BaYAgS3 (Cmcm) by r2SCAN meta-GGA => gap slope with pressure -23.6 meV/GPa, computed gap slope with log volume 1.29 eV, computed least direct gap slope with log volume 0.31 eV, hydrostatic bulk modulus 54.4 GPa
Zr3Ni8In (R3m) by r2SCAN meta-GGA => mean Bader basin volume (Zr) 13.5 Å³, mean Bader basin volume (Ni) 13.3 Å³, mean Bader basin volume (In) 17.0 Å³